cubic strontium hafnium oxide by LAK (remark: doubtful) => m_h* (harmonic average over directions) 1.255 m_e